DFT results

- WO3 in Pm-3m: DFT-r2SCAN Voigt–Reuss–Hill shear modulus 135.0 GPa, Hill Young's modulus EH 344.2 GPa, C11 662.8 GPa, C12 51.69 GPa, C44 72.43 GPa, Poisson's ratio from the Hill-averaged bulk and shear moduli 0.275
- B2Pd3 in R-3c, rhombohedral: PET-OMAD-S (machine-learned potential) Voigt–Reuss–Hill shear modulus 67.00 GPa, Hill Young's modulus EH 181.9 GPa, C11 294.4 GPa, C12 138.4 GPa, C13 198.1 GPa, C33 260.8 GPa
- In5NAsP2Sb in Pm: PET-OMAD-S (machine-learned potential) Voigt–Reuss–Hill shear modulus 22.58 GPa, Hill Young's modulus EH 60.29 GPa, highest Γ-point phonon frequency of the simulation cell 497.3 cm⁻¹, mixing enthalpy with respect to R3m In5NAs3Sb and R3m In5NP3Sb 1.944 meV per atom, Poisson's ratio from the Hill-averaged bulk and shear moduli 0.335, Vickers hardness (empirical model) 3.410 GPa
- Mo2Nb2V3 in R-3m, rhombohedral: SevenNet-0 (machine-learned potential) Voigt–Reuss–Hill shear modulus 31.88 GPa, Hill Young's modulus EH 90.74 GPa, C11 232.1 GPa, C12 177.6 GPa, C13 171.7 GPa, C33 269.3 GPa
- N8NbTi7 in R-3m, rhombohedral: PET-OMat-S (machine-learned potential) Voigt–Reuss–Hill shear modulus 146.7 GPa, Hill Young's modulus EH 373.9 GPa, C11 462.3 GPa, C12 170.8 GPa, C13 196.1 GPa, C33 438.4 GPa
- GeRu3 in P6_3/mmc, hexagonal: PET-OMAD-S (machine-learned potential) Voigt–Reuss–Hill shear modulus 81.88 GPa, Hill Young's modulus EH 223.5 GPa, C11 378.7 GPa, C12 219.9 GPa, C13 214.7 GPa, C33 426.3 GPa
- CuGe2Zr6 in P-62m, hexagonal: PET-OMat-S (machine-learned potential) Voigt–Reuss–Hill shear modulus 54.13 GPa, Hill Young's modulus EH 139.6 GPa, C11 180.3 GPa, C12 75.35 GPa, C13 82.15 GPa, C33 155.8 GPa
- In4Al4As5Sb3 in Cm: PET-OMAD-S (machine-learned potential) Voigt–Reuss–Hill shear modulus 25.54 GPa, Hill Young's modulus EH 66.01 GPa, Poisson's ratio from the Hill-averaged bulk and shear moduli 0.292, Vickers hardness (empirical model) 3.856 GPa